Calculated properties

Cl-covered Ru(0001) (4.0 Cl atoms per nm² on the terrace), etch step *RuO + *Cl → RuOCl(g) (the Ru is an adatom, and takes Cl from the terrace), 1.01 nm² cell; RPBE//r2SCAN+rVV10 (remark: not checked against measurements; a structure isn't fully relaxed; the open-shell product is less sure); E_rxn to the isolated products: 3.78 eV; product desorption energy from the most stable adsorption geometry found: 4.06 eV
gold (Au) (Fm-3m), isolated 0.44 nm thick (110) slab, 3 atomic layers, 300 K, current along [1-10]; RPBE on rescaled r2SCAN geometries (remark: not checked against measurements); ballistic Landauer conductance per unit width at μ − E_F = -0.2 eV: 5.33 G₀/nm; ballistic Landauer conductance per unit width at μ − E_F = -0.1 eV: 5.45 G₀/nm; ballistic Landauer conductance per unit width at μ − E_F = +0.1 eV: 5.66 G₀/nm; ballistic Landauer conductance per unit width at μ − E_F = +0.2 eV: 5.77 G₀/nm
Al3Hf (I4/mmm), interstitial C, D022 structure; PBEsol + defect scattering theory (remark: not checked against measurements); Tr(Δρ_0)/(3c) (c → 0): 5.39 μΩ cm per at.%
Pca2₁ HfO2 with 6.25% Y on cation sites, compensated by vacancies on 1.56% of O sites, (111) film at -2% biaxial strain, one quasi-random Hf30Y2O63 cell; r²SCAN (remark: not checked against measurements); average clamped static dielectric constant: 20.6; out-of-plane static dielectric constant at fixed strain: 21.8; orientationally averaged ε_∞: 4.65; ε_aa(0) at fixed strain, a being the long axis: 18.2; static dielectric constant along b at fixed strain: 21.8; static dielectric tensor component ε_33 at fixed strain, with 3 along the polar axis c: 21.9
a-InGaZnO4 at a low density of 5.53 g/cm³, O atom (of a hydroxyl; neighbours In at 2.19 Å (which has 5 O), In at 2.30 Å (6 O); H at 0.970 Å; 0.97 Å from the defect) at interstitial H (charge -1; as a hydroxyl; nearest metals In at 2.5 Å, In at 2.7 Å, Ga at 2.9 Å, In at 3.0 Å and Ga at 3.0 Å); HSE06 on r2SCAN geometries (remark: such values missed their lab check; a learned potential made the glass; it may ionize in a larger cell; metals trap two of the electrons, and in HSE06 such forms are almost never as stable as charge +1; the sign means little, as η is near 1); nuclear quadrupole coupling constant C_Q of ¹⁷O: -6.39 MHz; asymmetry η_Q of the quadrupole coupling tensor: 0.98
reactant complex of the gas-phase reaction HN(CH3)2 + SiF(OSiH3)3 → HF + Si(OSiH3)3(N(CH3)2), singlet; second reactant: a molecular model of a fluoride; surface modeled: silica; ωB97M-V//ωB97X-D3(BJ) (remark: not checked against measurements); H(298 K) − ΣH(free reactants, 298 K): -36.2 kJ mol⁻¹
CF3⁻ + Ge DEA channel of gaseous Ge(CF3); r2SCAN-D4//ωB97X-D3(BJ) (remark: not checked against measurements; an atom's spin-orbit lowering may be too small); thermochemical onset at 0 K: 0.95 eV
Pca2_1 HfO2 (100) slab in vacuum (6 cation layers), polar axis c, bare; one-shot HSE06 on r2SCAN+rVV10 orbitals and geometries (remark: this method missed its lab check; the k-mesh can miss a band edge); IE from the bulk valence band edge (two-face mean): 8.79 eV
aqueous cleavage of the Si-O bond of Si(OSi(OH)3)(OH)2-OSi(OH)3 (a cluster model of SiO2) by OH⁻, 3 further explicit waters, etchant at 1 mol/L, associative path; PBE0-D3(BJ)/SMD//B3LYP-D4 (remark: this method missed its lab check); effective activation Gibbs energy at 25 °C (maximum rise above the lowest preceding minimum, reactants included): 62.3 kJ mol⁻¹; log10 of the Eyring rate constant per bond (s⁻¹) at 25 °C and 1 M etchant: 1.9
CH3C(CH3)NCCHN adsorbed on Co/Si-terminated CoSi(100); r2SCAN+rVV10//rev-vdW-DF2 (remark: the same calculation in rev-vdW-DF2 missed its lab check; the slab's lower magnetic state isn't used); E_f [CH4(g)/NH3(g)/H2(g) reference]: 5.85 eV
O-covered Ir(111) (1.0 O atoms per nm² on the terrace), etch step *Ir + *O → IrO(g) (the Ir is an adatom, and takes O from the terrace), 1.02 nm² cell; r2SCAN+rVV10 (remark: not checked against measurements; the open-shell product is less sure); E_rxn to the isolated products: 4.81 eV; product desorption energy: 4.86 eV; product desorption energy from the most stable adsorption geometry found: 6.00 eV
a-Si3N4 slab terminated by NH2 (4.3 nm⁻²) and NH (4.3 nm⁻²), reaction [C6H4N3]* + MoCl5 → Cl* + [C6H4N3]MoCl4 at a full inhibitor layer of benzotriazole (bound by benzotriazole + NH2* → C6H4N3* + NH3; 3.4 per nm²), less one molecule per cell,, 1.16 nm² cell, gas at 10 Pa; transition-state theory on HSE06-D3(BJ)//r2SCAN+rVV10 (remark: not checked against measurements; its edge-sharing tetrahedra may be unusually reactive; one patch of a glass that a learned potential made; the slab has a lower form; with estimated vibrations); base-10 logarithm of the unimolecular rate constant from the adsorbed state in s⁻¹ at 400 °C: 4.0
amorphous MoO3 with an OH density of 4.1 nm⁻², as a model of native Mo oxide, reaction O-H* + MoOF4 → O-MoOF3* + HF, 1.46 nm² cell; ωB97M-V//r2SCAN+rVV10 (remark: not checked against measurements; one patch of a glass that a learned potential made; other bonds change too; the product isn't quite the equation's); reaction energy from the separated reactants to the separated products: 0.43 eV
regular O atom near the a-Al2O3/a-InGaZnO4 interface, 2.5 Å into the amorphous InGaZnO4 from interface 2, total charge +1, reaction: O-H → H on another O, sought towards the channel's middle; r2SCAN + harmonic transition-state theory (remark: one path at one site in one model; only H's modes are counted; no tunnelling; not checked against measurements); hydrogen-to-deuterium isotope effect on the backward reaction rate at 125 °C: 3.9; hydrogen-to-deuterium isotope effect on the backward reaction rate at 400 °C: 2.4
single gas-phase pair of neutral H and Ar atoms, lowest electronic state found, head-on collision, by centre-of-mass energy; scalar-relativistic Hartree-Fock (remark: not checked against measurements); distance of closest approach at 1000 eV: 0.1261 Å; distance of closest approach at 3000 eV: 0.0592 Å
gas-phase dissociation ZrCp2Cl → ZrCpCl + Cp; r2SCAN-D4//ωB97X-D3(BJ) (remark: not checked against measurements); bond strength (BDE, 0 K): 4.28 eV
fluorinated (0001) face of wurtzite-structure ZnO bearing 5.6 fluorine bridges per square nanometer, plus 2 fluorine atoms in place of each of 3.7 oxygen atoms per square nanometer, 1.08 nm² cell; RPBE//r2SCAN+rVV10 (remark: the polar slab has an unscreened field); vacuum level offset between the modified and unmodified surfaces (modified minus unmodified), referenced to the bulk-like region of the slab: 0.60 eV
gas-phase reaction AsH2(OtBu) → AsH2(OH) + Me2C=CH2; ωB97M-V//PBE0-D3(BJ) (remark: not checked against measurements); ΔH‡ (298 K), one step: 233.3 kJ mol⁻¹; ΔG‡ (298 K, 1 bar), one step: 228 kJ mol⁻¹; ΔG‡ (500 K, 1 bar), one step: 225 kJ mol⁻¹; ΔG‡ (700 K, 1 bar), one step: 222 kJ mol⁻¹
NH2* + O* → NH* + OH* on the Si-terminated PtSi(011) surface (b < a < c); optB88-vdW//rev-vdW-DF2 (remark: not checked against measurements; the surface itself rearranges); ΔE_rxn (species adsorbed separately): 0.35 eV
zinc blende Al0.67Sc0.33N with In on 8.33% of the cation sites, stress-free, one quasi-random Al28Sc16In4N48 cell; r2SCAN+rVV10; volume/cation: 24.01 Å3
Y2O3 glass, reaction Y-O + H2O → Y-OH + H-O of one molecule with one Y-O bond, mean over 3 typical bonds; PBE0-D3(BJ) on r2SCAN+rVV10 geometries (remark: the same calculation in r2SCAN+rVV10 missed its lab check on reaction energies; a learned potential made the glass; the search is unsure in glasses with a metal; many such bonds gave no path; at some sites the attacked bond doesn't fully break); ΔE_r with respect to the isolated gas molecule and the empty glass host (exothermic if < 0): -0.80 eV
gas-phase reaction Al(N(CH3)2)2Cp → Al(N(CH3)2)2 + Cp; ωB97M-V//PBE0-D3(BJ) (remark: not checked against measurements); molar enthalpy of reaction at 298 K: 337.1 kJ mol⁻¹
reaction Ta(CH3NCH2)(N(CH3)2)4* → Ta(N(CH3)2)4* + CH3NCH2* on Si-terminated TaSi2(10-12); r2SCAN+rVV10//rev-vdW-DF2 (remark: the same calculation in rev-vdW-DF2 missed its lab check; an earlier saddle may be higher); reaction barrier measured from the adsorbed reactant: 1.06 eV
H-passivated 4H-SiC(0001) surface with bilayer steps, reaction SiCl2(g) + H* → SiHCl2* (insertion in a surface bond) at a surface C atom at a step's edge, 2.62 nm² cell; r2SCAN+rVV10; d(Si–C) at the TS (bond formed): 2.61 Å; d(Si–H) at the TS (bond formed): 1.47 Å; d(C–H) at the TS (bond cleaved): 1.87 Å; lower bound on the magnitude of the imaginary frequency at the transition state: 1094 cm^-1
m-phase ZrO2 (P21/c) with a titanium content of 25% of all cations, stress-free, one quasi-random Zr24Ti8O64 cell; r2SCAN+rVV10; average clamped static dielectric constant: 24.5; minimum principal static dielectric constant (clamped, constant strain): 18.0; intermediate principal value of the clamped static dielectric tensor: 25.1; largest principal static ε_r at constant strain: 30.3
the reaction Al(CH3)Cl* → AlCl* + CH3* on Al-terminated Al3Ta(110); RPBE//rev-vdW-DF2 (remark: this method puts whole depositions too far uphill); ΔE_rxn (species adsorbed separately): 0.61 eV
amorphous SiO2 with 4.1 OH per nm², reaction [C2H3O2]* + TiCl4 → Cl* + [C2H3O2]TiCl3 at a full inhibitor layer of acetic acid (bound by AcOH + OH* → C2H3O2* + H2O; 3.4 per nm²), less one molecule per cell,, 1.45 nm² cell; r2SCAN+rVV10 (remark: not checked against measurements; an unconfirmed saddle; one patch of a glass that a learned potential made; the slab has a lower form); E_TS relative to the separated reactants: 0.58 eV; energy barrier with respect to the adsorbed state: 1.44 eV
polar orthorhombic (Pca21) Hf0.5Zr0.5O2 with Si on 6.25% of the cation sites, stress-free, one quasi-random Hf15Zr15Si2O64 cell, single domain, axis 1 the long one and 3 along the polarization as counted from fluorite; LDA (remark: not checked against measurements); stiffness coefficient C11: 328 GPa; stiffness coefficient C22: 351 GPa; stiffness coefficient C33: 369 GPa; stiffness coefficient C23: 112 GPa; stiffness coefficient C13: 101 GPa; stiffness coefficient C12: 118 GPa
gaseous C6F14⁻, doublet, much stretched, anion of: perfluorohexane; ωB97X-D3(BJ); zero-point energy E_ZP: 2.047 eV
gas-phase reaction Zr(OMe)4 + HF → ZrF(OMe)3 + MeOH; ωB97M-V//PBE0-D3(BJ) (remark: not checked against measurements; the reactants first form a complex; the barrier from the reactants' complex may be much higher); one-step barrier height in enthalpy at 298 K with respect to the free reactants: -43.3 kJ mol⁻¹; one-step free-energy barrier at T = 298 K and p = 1 bar, measured from the isolated reactants: -4 kJ mol⁻¹; one-step free-energy barrier at T = 500 K and p = 1 bar, measured from the isolated reactants: 23 kJ mol⁻¹; one-step free-energy barrier at T = 700 K and p = 1 bar, measured from the isolated reactants: 50 kJ mol⁻¹
pristine TiN(100), surface Ti atom (bonded to 5 N, and to As of the adsorbate; 0.1 Å below the adsorbate-free surface's top heavy atom) beside intact adsorbed AsH3, coverage 0.86 per nm²; r2SCAN+rVV10; smallest bonded Ti–N distance: 2.06 Å; longest Ti–N bond length: 2.13 Å; Ti(surface)-As(adsorbate) bond distance: 2.76 Å
a free-standing (100) film of 6 cation layers cut from monoclinic (P21/c) Hf0.5Zr0.5O2, Hf and Zr in alternate planes, with 1 × (3 O replaced by 2 N) on each face per 27 Å² cell; r2SCAN+rVV10 (remark: not checked against measurements); average Bader charge per cation in cation layer 1 from each surface, both sides averaged: 2.38 e; average Bader charge per cation in cation layer 2 from each surface, both sides averaged: 2.58 e; average Bader charge per cation in cation layer 3 from each surface, both sides averaged: 2.66 e